Simulation summary

Q: What does DFT (PBEsol) give for Sc4SbTe3 (space group Cmmm)?
A: The bulk modulus K is 70 GPa.

Q: What does r²SCAN+rVV10 give for Cu₂ZnGeTe₂S₂ (space group P2₁2₁2)?
A: The bulk modulus K is 67 GPa.

In the lab, Cu3V2O8 (phase not stated) shows a bulk modulus of 52 GPa.
Task: estimate the r²SCAN+U result for Cu3V2O8 (space group P21/c).
Answer: bulk modulus K 84 GPa

Task: estimate the r2SCAN meta-GGA result for HfIrZn (space group Cmcm).
Answer: bulk modulus K 181 GPa

Task: estimate the r2SCAN meta-GGA result for NaInNb(PO4)3 (space group R-3).
Answer: bulk modulus K 72 GPa

Q: What does r2SCAN meta-GGA give for Si2TeSe (space group R-3m)?
A: The bulk modulus K is 59 GPa.

Task: estimate the r²SCAN+rVV10 result for Ag₂HgGeTe₄ (space group I4̄2m).
Answer: bulk modulus K 46 GPa

Task: estimate the r²SCAN+rVV10 result for Y₂RhAg intermetallic (space group P4/mmm).
Answer: bulk modulus K 92 GPa